{"compound": "Y2BiTe", "space_group": "R-3m", "system": "neutral O interstitial, 28-atom cell", "method": "PBEsol", "N(E) within ~0.4 eV of E_F [states/eV per atom]": 0.339}
{"compound": "Hf1 S8 V2 Zr1", "space_group": "No. 12", "method": "r²SCAN", "N(E) within ~0.4 eV of E_F [states/eV per atom]": 0.402, "spin polarization near the Fermi level [%]": 85.10, "largest atomic spin magnetic moment [Bohr magnetons]": 1.199}
{"compound": "As1 Bi2 P1 Sc4", "space_group": "No. 10", "system": "neutral vacancy on the Sc sublattice (VSc) (next to 2 As, 3 Bi and 1 P), supercell size: 32 atoms", "method": "HSE06", "N(E) within ~0.4 eV of E_F [states/eV per atom]": 0.239}
{"compound": "La4 Pd1 Sn3", "space_group": "No. 25", "system": "neutral vacancy on the Sn sublattice (VSn) (site 3 of 3), supercell size: 32 atoms", "method": "r2SCAN+SOC", "N(E) within ~0.4 eV of E_F [states/eV per atom]": 0.835}
{"compound": "Ga1 Mg3 Zn8", "space_group": "No. 8", "system": "neutral vacancy on the Mg sublattice (VMg) (next to 3 Ga, 1 Mg and 12 Zn), supercell size: 36 atoms", "method": "r²SCAN", "N(E) within ~0.4 eV of E_F [states/eV per atom]": 0.274}
{"compound": "Nb2 Pt1 Te6", "space_group": "No. 12", "method": "HSE06", "N(E) within ~0.4 eV of E_F [states/eV per atom]": 0.211}
{"compound": "Ni6 Sb1 Te2", "space_group": "No. 107", "system": "Se incorporated on the Te sublattice (SeTe) (8-fold site), 1/8 substitution", "method": "PBEsol", "N(E) within ~0.4 eV of E_F [states/eV per atom]": 0.724}
{"compound": "L12 ScGa3", "space_group": "Pm-3m", "method": "r²SCAN", "remark": "doubtful", "N(E) within ~0.4 eV of E_F [states/eV per atom]": 0.322}
{"compound": "Sc3Zr", "space_group": "P-6m2", "system": "Hf substituting for Zr, 1 in 9", "method": "PBEsol", "N(E) within ~0.4 eV of E_F [states/eV per atom]": 1.575}
{"compound": "Au2 Cu3 In1 Sn6", "space_group": "No. 8", "system": "neutral vacancy on the Sn sublattice (VSn) (next to 2 Au, 3 Cu, 1 In and 3 Sn), supercell size: 36 atoms", "method": "BEEF-vdW", "N(E) within ~0.4 eV of E_F [states/eV per atom]": 0.391}
{"compound": "ordered Sn₀.₆Ge₀.₁Si₀.₃", "space_group": "No. 160", "method": "HSE06", "remark": "doubtful", "N(E) within ~0.4 eV of E_F [states/eV per atom]": 0.075}
{"compound": "Au3In4Sn2", "space_group": "P-3m1", "system": "neutral Au-on-Sn antisite, 36-atom cell", "method": "SOGGA", "N(E) within ~0.4 eV of E_F [states/eV per atom]": 0.368}
{"compound": "Hf12 Ir3 Pt1", "space_group": "No. 202", "method": "r²SCAN", "N(E) within ~0.4 eV of E_F [states/eV per atom]": 1.029, "mixing energy relative to Hf₃Pt and Hf₃Ir in the Pm-3n structure [meV per atom]": 0.442}
{"compound": "Ni2 Se2 Tl1", "space_group": "No. 139", "method": "PBEsol", "N(E) within ~0.4 eV of E_F [states/eV per atom]": 0.953}
{"compound": "In2 Sb1 Ti5", "space_group": "No. 139", "method": "TM", "N(E) within ~0.4 eV of E_F [states/eV per atom]": 0.929}
{"compound": "Fe1 Ge3 Mn5", "space_group": "No. 193", "method": "HISS", "N(E) within ~0.4 eV of E_F [states/eV per atom]": 0.370, "spin polarization near the Fermi level [%]": -29.36, "largest atomic spin magnetic moment [Bohr magnetons]": 3.988}
{"compound": "Au1 Pt1", "space_group": "No. 194", "method": "HISS", "N(E) within ~0.4 eV of E_F [states/eV per atom]": 0.366}
{"compound": "Ta2NbFe9", "space_group": "R-3m", "method": "r²SCAN", "N(E) within ~0.4 eV of E_F [states/eV per atom]": 0.806, "spin polarization near the Fermi level [%]": -3.03, "largest atomic spin magnetic moment [Bohr magnetons]": 2.551}
{"compound": "Mg2AuIn", "space_group": "P4/mmm", "method": "BLYP", "N(E) within ~0.4 eV of E_F [states/eV per atom]": 0.352}
{"compound": "Co1 In1 Ni1 Sb1", "space_group": "No. 51", "system": "neutral antisite In on the Sb sublattice (InSb), supercell size: 32 atoms", "method": "r²SCAN", "N(E) within ~0.4 eV of E_F [states/eV per atom]": 0.551, "spin polarization near the Fermi level [%]": -19.59, "net spin magnetization integrated over the cell [Bohr magnetons]": 8.403, "largest atomic spin magnetic moment [Bohr magnetons]": 1.308}
{"compound": "Au1 Pt12 Sb3", "space_group": "No. 123", "system": "Fe incorporated on the Pt sublattice (FePt) (site 1 of 5), 1/24 substitution", "method": "PBEsol", "N(E) within ~0.4 eV of E_F [states/eV per atom]": 0.574, "spin polarization near the Fermi level [%]": -12.13, "net spin magnetization integrated over the cell [Bohr magnetons]": 3.366, "largest atomic spin magnetic moment [Bohr magnetons]": 3.223}
{"compound": "Ga1 V1 Zn2", "space_group": "No. 123", "system": "neutral antisite Zn on the Ga sublattice (Zn_Ga), supercell size: 32 atoms", "method": "PBEsol", "N(E) within ~0.4 eV of E_F [states/eV per atom]": 0.392}
{"compound": "Nb2VAu2", "space_group": "I4/mmm", "system": "Mn substituting for V, 1 in 5", "method": "LDA", "N(E) within ~0.4 eV of E_F [states/eV per atom]": 0.747}
{"compound": "Ag2 In1 Mg1", "space_group": "No. 225", "method": "r²SCAN", "N(E) within ~0.4 eV of E_F [states/eV per atom]": 0.222}